1. hydroxylated β-Ga2O3(010), with 5.8 terminal OH and 5.8 bridging OH per nm², etch step *Ga + *OH + HF(g) + HF(g) → *Ga-F + HF(g) + H2O(g) (HF turning OH into H2O, with a second HF as the proton's relay), 1.37 nm² cell: HSE06-D3(BJ)//r2SCAN+rVV10 (remark: not checked against measurements; a better way to the gas may need less) ΔE$_{des}$ for removal of both gas-phase products 1.97 eV
2. amorphous SiO2 with 4.1 OH per nm², etch step (*O)SiF3 + HF(g) + MeOH(g) → *OH + CH3OH(g) + SiF4(g) (HF breaking the last Si-O back bond, with MeOH as the proton's relay; once the site has reacted with 2 HF), at the Si that starts bonded to F at 1.56, F at 1.57, F at 1.57 and O at 1.60 Å, whose 1.60 Å bond breaks, 1.45 nm² cell: RPBE//r2SCAN+rVV10 (remark: not checked against measurements; a better way to the gas may need less; one patch of a glass that a learned potential made; one site of one small amorphous model; the surface is metastable, as it has a lower form) ΔE$_{des}$ for removal of both gas-phase products -0.24 eV
3. hydroxylated ZrO$_2$($\bar{1}$11) (monoclinic) bearing 2.3 terminal OH/nm², 2.3 bridging OH/nm² and 2.3 H$_2$O/nm², etch step *Zr + *OH + HF(g) + H2O(g) → *Zr-F + H2O(g) + H2O(g) (HF turning OH into H2O, with H2O as the proton's relay), cell area 1.33 nm²: RPBE//r2SCAN+rVV10 (remark: not checked against measurements; a better way to the gas may need less) ΔE$_{des}$ for removal of both gas-phase products 0.71 eV
4. amorphous InGaZnO4 with 6.9 OH per nm², etch step *Zn + *OH + HF(g) + NH3(g) → *Zn-F + H2O(g) + NH3(g) (HF turning OH into H2O, with NH3 as the proton's relay, with its F going to Zn), 1.16 nm² cell: ωB97M-V//r2SCAN+rVV10 (remark: not checked against measurements; a better way to the gas may need less; one patch of a glass that a learned potential made; the product is barely a minimum; the surface is metastable, as it has a lower form) energy to desorb both gaseous products 1.84 eV